Sb2SiO5 (space group Cmc21)
functional: DFT-PBE
CBM effective mass: 0.40 m₀

KLaTiO4 (space group P4/nmm), +0.8% biaxial strain in the (001) plane
functional: DFT (LDA)
CBM effective mass: 0.78 m₀

6H-ZnS, -4.5% biaxial (0001) strain at constant perpendicular cell length
functional: PBE+D3(BJ)+U
CBM effective mass: 0.20 m₀
expt.: unstrained ZnS (phase not stated): electron mass = 0.28 m_e (300 K)

Tl4V2O7 (space group P-3m1)
functional: DFT-PBE
remark: doubtful
CBM effective mass: 1.32 m₀

AlBNP (space group P-6m2)
functional: rVV10
CBM effective mass: 0.23 m₀

YSc2InN4 (space group P4/mmm)
functional: DFT-PBEsol
CBM effective mass: 0.09 m₀

WMoS2Se2 (space group P-6m2)
functional: PBE+D3(BJ)
CBM effective mass: 0.63 m₀

brownmillerite-type Sr2In2O5
functional: DFT-PBEsol
CBM effective mass: 0.30 m₀

HfZrSe4 (space group P21/m), -3% [100] uniaxial strain
functional: DFT-PBE
CBM effective mass: 0.38 m₀

CaLaAlO4 (space group I4mm)
functional: DFT-PBE
CBM effective mass: 0.68 m₀

Zn6SSe3Te2 (space group P3m1), at 1.5 GPa
functional: optB88-vdW
CBM effective mass: 0.10 m₀

ScCu2AlO4 (space group P-3m1)
functional: PBE+U+D3(BJ)-ATM
CBM effective mass: 0.54 m₀

TiSiC2 (space group P3m1)
functional: optB88-vdW
remark: doubtful
CBM effective mass: 1.10 m₀

CdSeMoO6, sheet, -1.5% biaxial strain in its plane
functional: WC
CBM effective mass: 1.60 m₀

YSc3O6 (space group R3)
functional: DFT-PBE
CBM effective mass: 1.66 m₀

SnSi4C5 (space group P3m1), +3% [11-20] uniaxial strain
functional: rSCAN
CBM effective mass: 0.45 m₀

Sc2Ge2Se5 (space group P-3m1)
functional: DFT-PBE
CBM effective mass: 0.24 m₀

Na5AgF6 (space group P2/m), +0.8% [100] uniaxial strain
functional: DFT-PBE
CBM effective mass: 0.70 m₀

Mg2Zn3O5 (space group Imm2), -0.5% biaxial strain in the (010) plane
functional: DFT-PBEsol
CBM effective mass: 0.24 m₀

MgZnGe2O6 (space group R3)
functional: DFT-PBEsol
CBM effective mass: 0.26 m₀

Ca2PH (space group P-6m2), at 6 GPa
functional: DFT-PBEsol
CBM effective mass: 1.48 m₀

Pb2HgZnS4 (space group Cm)
functional: r2SCAN+rVV10
CBM effective mass: 0.27 m₀

InI (space group Cmcm)
functional: rev-vdW-DF2
CBM effective mass: 0.23 m₀

Sc2InN3 (space group P-3m1)
functional: WC
CBM effective mass: 0.51 m₀